Crystal & Space group & Theory & Remark & Result \\
\hline
tetragonal Mg$_4$Ni$_3$O$_8$ & I4/mmm, no. 139 & r²SCAN+U & - & net magnetic moment μ 0.00 μB/atom \\
SnNb3S6 & R-3m & r2SCAN & - & net magnetic moment μ 0.02 μB/atom \\
orthorhombic Lu$_2$BeB$_2$C$_2$ & Cmmm, no. 65 & r2SCAN & - & D$_{calc}$ 8.06 g cm⁻³; E$_{hull}$ (compound itself excluded from the hull) 72 meV atom⁻¹; crystal binding energy relative to isolated atoms 6.25 eV per atom; density of states at the Fermi energy 0.27 per eV per atom \\
rhombohedral U$_2$BN & R-3m, no. 166 & r2SCAN & - & D$_{calc}$ 14.79 g cm⁻³; E$_{hull}$ (compound itself excluded from the hull) 105 meV atom⁻¹; crystal binding energy relative to isolated atoms 6.35 eV per atom; density of states at the Fermi energy 1.04 per eV per atom \\
Sr9FeO10 & R-3m & r²SCAN+U & the magnetic order is undecided & maximum local moment m$_{max}$ 3.61 μB; net magnetization 0.14 T; energetic preference for ferromagnetism over the lowest-lying alternative ordering 0.0 meV per magnetic atom \\
triclinic Ca$_3$Be$_2$F$_{10}$ & P-1, no. 2 & PBE & - & formation energy -3.60 eV per atom \\
triclinic SiPNCl$_6$ & P-1, no. 2 & r²SCAN+rVV10 & - & cell volume per atom 24.1 Å³/atom \\
orthorhombic YNiGe$_2$ & Cmcm, no. 63 & r2SCAN & - & shear modulus 44 GPa; elastic modulus 117 GPa \\